Simulation summary

conversion of the ring species cyclo[CCH2CHCHCCH2CHCH]* to cyclo[CCH2CHCHCCHCHCH]* with release of H* onto Rh(100) by harmonic transition-state theory on rev-vdW-DF2 (remark: this method missed its lab check on barriers) -> base-10 logarithm of the forward reaction rate constant in s⁻¹ at 200 °C 8.7, base-10 logarithm of the forward reaction rate constant in s⁻¹ at 300 °C 9.5, base-10 logarithm of the forward reaction rate constant in s⁻¹ at 400 °C 10.0, log10 k_b (s⁻¹ per site, unit coverages) at 300 °C 7.1
reaction Al(Me-amd)(C2H5)* → Al(Me-amd)* + C2H5* on Al-terminated Ni2Al3(10-11), Me-amd: N,N'-dimethylacetamidinate by harmonic transition-state theory on optB88-vdW//rev-vdW-DF2 (remark: the same calculation in rev-vdW-DF2 missed its lab check on barriers; the barrier may be far too high, as the top wasn't joined to the reactant; no saddle, as the path falls straight to the products) -> base-10 logarithm of the forward reaction rate constant in s⁻¹ at 200 °C -0.9, base-10 logarithm of the forward reaction rate constant in s⁻¹ at 300 °C 1.9, base-10 logarithm of the forward reaction rate constant in s⁻¹ at 400 °C 3.9, log10 k_b (s⁻¹ per site, unit coverages) at 300 °C 3.8
reaction MoH2(EtCp)2* → MoH(EtCp)2* + H* on Mo(110) precovered with 9.1 CO per nm², 1.75 nm² surface supercell by harmonic transition-state theory on RPBE//rev-vdW-DF2 (remark: an adsorbate's ring lies on the surface, and has nearly left its metal; an adsorbed state may be short-lived; may be too fast, as any rise to the separated fragments isn't counted; the reactant is unbound in this method, so this means little) -> base-10 logarithm of the forward reaction rate constant in s⁻¹ at 200 °C 10.1, base-10 logarithm of the forward reaction rate constant in s⁻¹ at 300 °C 10.7, base-10 logarithm of the forward reaction rate constant in s⁻¹ at 400 °C 11.1
(CH3)2NNH2* → CH3N(CH2)NH2* + H* step on an Ru(0001) slab with 3.1 Me-amd per nm² already adsorbed, 1.59 nm² cell, Me-amd: N,N'-dimethylacetamidinate by harmonic transition-state theory on optB88-vdW//rev-vdW-DF2 (remark: the same calculation in rev-vdW-DF2 missed its lab check on clean surfaces' barriers; may be too fast, as any rise to the separated fragments isn't counted) -> base-10 logarithm of the forward reaction rate constant in s⁻¹ at 200 °C 6.8, base-10 logarithm of the forward reaction rate constant in s⁻¹ at 300 °C 7.8, base-10 logarithm of the forward reaction rate constant in s⁻¹ at 400 °C 8.5
reaction Cu(P(CH3)3)(acac)* → Cu(acac)* + P(CH3)3* on Al/Cu-terminated θ-CuAl2(101), acac: acetylacetonate by harmonic transition-state theory on optB88-vdW//rev-vdW-DF2 (remark: the same calculation in rev-vdW-DF2 missed its lab check on barriers) -> base-10 logarithm of the forward reaction rate constant in s⁻¹ at 200 °C 10.1, base-10 logarithm of the forward reaction rate constant in s⁻¹ at 300 °C 10.5, base-10 logarithm of the forward reaction rate constant in s⁻¹ at 400 °C 10.9, log10 k_b (s⁻¹ per site, unit coverages) at 300 °C 6.0, log10 γ at 300 °C, γ = reaction probability per gas-surface collision 0.0
H elimination from adsorbed SiH3N(CH3)2 to adsorbed SiH2N(CH3)2 on Si-terminated IrSi(011) (lattice axes b < a < c) carrying 19.1 Ir/nm², 1.57 nm² surface supercell by harmonic transition-state theory on r2SCAN+rVV10//rev-vdW-DF2 (remark: the same calculation in rev-vdW-DF2 missed its lab check on clean surfaces' barriers; it may split as it lands; the saddle is mainly another motion than the bond's breaking; may be too fast, as any rise to the separated fragments isn't counted) -> base-10 logarithm of the forward reaction rate constant in s⁻¹ at 200 °C 11.9, base-10 logarithm of the forward reaction rate constant in s⁻¹ at 300 °C 11.9, base-10 logarithm of the forward reaction rate constant in s⁻¹ at 400 °C 12.0
the reaction Si2H6* → 2 SiH3* on Si-terminated CoSi2(111) precovered with 6.3 CH2CHCH2 per nm², 1.12 nm² cell by harmonic transition-state theory on optB88-vdW//rev-vdW-DF2 (remark: the same calculation in rev-vdW-DF2 missed its lab check on clean surfaces' barriers; the surface itself rearranges; the search may have missed a lower arrangement of the layer; no saddle, and the path may rise further) -> base-10 logarithm of the forward reaction rate constant in s⁻¹ at 200 °C -15.6, base-10 logarithm of the forward reaction rate constant in s⁻¹ at 300 °C -10.3, base-10 logarithm of the forward reaction rate constant in s⁻¹ at 400 °C -6.7, base-10 logarithm of the reaction probability per incident gas molecule at 300 °C, if not blocked by the layer -20.9
reaction H2* + Cl* → HCl* + H* on Si-terminated TaSi2(10-12) precovered with 9.2 Cl per nm², 1.53 nm² surface supercell by harmonic transition-state theory on optB88-vdW//rev-vdW-DF2 (remark: the same calculation in rev-vdW-DF2 missed its lab check on clean surfaces' barriers; the surface itself rearranges; the layer rearranges into a lower form than its reference; the layer rearranges into a higher form than its reference, and a lower one may exist; an adsorbed state may be short-lived; the layer has a lower arrangement that the search missed; may include a further rebuilding of the surface; the layer is metastable) -> log10 of the forward rate constant in s⁻¹ at 200 °C, per site at unit coverages -4.5, log10 of the forward rate constant in s⁻¹ at 300 °C, per site at unit coverages -2.1, log10 of the forward rate constant in s⁻¹ at 400 °C, per site at unit coverages -0.4
reaction Ni(iPr-amd)2* → Ni(iPr-amd)* + iPr-amd* on Ni/Si-terminated NiSi(111) precovered with 1.3 N(CH3)2 per nm², 1.54 nm² cell, iPr-amd: N,N'-diisopropylacetamidinate by harmonic transition-state theory on r2SCAN+rVV10//rev-vdW-DF2 (remark: the same calculation in rev-vdW-DF2 missed its lab check on clean surfaces' barriers; the layer rearranges into a higher form than its reference, and a lower one may exist; the surface itself rearranges; DFT didn't follow the whole path; may be too fast, as any rise to the separated fragments isn't counted) -> base-10 logarithm of the forward reaction rate constant in s⁻¹ at 200 °C 4.8, base-10 logarithm of the forward reaction rate constant in s⁻¹ at 300 °C 6.1, base-10 logarithm of the forward reaction rate constant in s⁻¹ at 400 °C 7.0
decomposition of Ti(CH3)Cl3* to TiCl3* + CH3* on C54-structured TiSi2(111) with Si termination and a precoverage of 10.3 Cl/nm², 1.36 nm² surface supercell by harmonic transition-state theory on RPBE//rev-vdW-DF2 (remark: the surface itself rearranges; the layer rearranges into a lower form than its reference; it may split as it lands; the layer has a lower arrangement that the search missed; counts from the reactant's rearranged layer; may include a further rebuilding of the surface; may be too fast, as any rise to the separated fragments isn't counted; the reactant is unbound in this method, so this means little) -> base-10 logarithm of the forward reaction rate constant in s⁻¹ at 200 °C -2.1, base-10 logarithm of the forward reaction rate constant in s⁻¹ at 300 °C 0.3, base-10 logarithm of the forward reaction rate constant in s⁻¹ at 400 °C 2.0
reaction Al(EtCp)Cl2* → Al(EtCp)Cl* + Cl* on Al/Ir-terminated IrAl(110) by harmonic transition-state theory on RPBE//rev-vdW-DF2 (remark: an adsorbate's ring lies on the surface, and has nearly left its metal) -> base-10 logarithm of the forward reaction rate constant in s⁻¹ at 200 °C 8.8, base-10 logarithm of the forward reaction rate constant in s⁻¹ at 300 °C 9.5, base-10 logarithm of the forward reaction rate constant in s⁻¹ at 400 °C 10.0, log10 k_b (s⁻¹ per site, unit coverages) at 300 °C 8.6
the reaction SiHBr2* → SiHBr* + Br* on Si-terminated hexagonal MoSi2(10-11) by harmonic transition-state theory on optB88-vdW//rev-vdW-DF2 (remark: the same calculation in rev-vdW-DF2 missed its lab check on barriers; the surface itself rearranges; a bond is so stretched that an adsorbate may be little more than its pieces; the path may not begin at the reactant's pose) -> base-10 logarithm of the forward reaction rate constant in s⁻¹ at 200 °C 10.0, base-10 logarithm of the forward reaction rate constant in s⁻¹ at 300 °C 10.4, base-10 logarithm of the forward reaction rate constant in s⁻¹ at 400 °C 10.7
reaction Ru(Me-amd)2(CO)2* → Ru(Me-amd)2(CO)* + CO* on Al-terminated RuAl(100) precovered with 14.9 Al per nm², 1.61 nm² cell, Me-amd: N,N'-dimethylacetamidinate by harmonic transition-state theory on r2SCAN+rVV10//rev-vdW-DF2 (remark: the same calculation in rev-vdW-DF2 missed its lab check on clean surfaces' barriers; the surface itself rearranges; the saddle has no imaginary mode on a rigid slab; the layer is metastable; an earlier saddle may be higher; may be too fast, as any rise to the separated fragments isn't counted) -> base-10 logarithm of the forward reaction rate constant in s⁻¹ at 200 °C 2.7, base-10 logarithm of the forward reaction rate constant in s⁻¹ at 300 °C 4.2, base-10 logarithm of the forward reaction rate constant in s⁻¹ at 400 °C 5.3
surface decomposition of SiBr2* to SiBr* + Br* on the Si termination of Mo5Si3(110) by harmonic transition-state theory on optB88-vdW//rev-vdW-DF2 (remark: the same calculation in rev-vdW-DF2 missed its lab check on barriers) -> base-10 logarithm of the forward reaction rate constant in s⁻¹ at 200 °C 6.3, base-10 logarithm of the forward reaction rate constant in s⁻¹ at 300 °C 7.5, base-10 logarithm of the forward reaction rate constant in s⁻¹ at 400 °C 8.2, log10 k_b (s⁻¹ per site, unit coverages) at 300 °C 3.7, log10 γ at 300 °C, γ = reaction probability per gas-surface collision 0.0
surface decomposition of NH2* to NH* + H* on the Al termination of NiAl(100) by harmonic transition-state theory on rev-vdW-DF2 (remark: this method missed its lab check on barriers) -> base-10 logarithm of the forward reaction rate constant in s⁻¹ at 200 °C 1.5, base-10 logarithm of the forward reaction rate constant in s⁻¹ at 300 °C 3.6, base-10 logarithm of the forward reaction rate constant in s⁻¹ at 400 °C 5.1, log10 k_b (s⁻¹ per site, unit coverages) at 300 °C 5.0
H2(ads) → 2 H(ads) on Si-terminated NiSi2(111), Si precoverage 15.6 nm⁻², 1.15 nm² surface supercell by harmonic transition-state theory on r2SCAN+rVV10//rev-vdW-DF2 (remark: the same calculation in rev-vdW-DF2 missed its lab check on clean surfaces' barriers) -> base-10 logarithm of the forward reaction rate constant in s⁻¹ at 200 °C -0.3, base-10 logarithm of the forward reaction rate constant in s⁻¹ at 300 °C 1.2, base-10 logarithm of the forward reaction rate constant in s⁻¹ at 400 °C 2.4, log10 k_b (s⁻¹ per site, unit coverages) at 300 °C 2.3, log10 γ at 300 °C, γ = reaction probability per gas-surface collision -9.8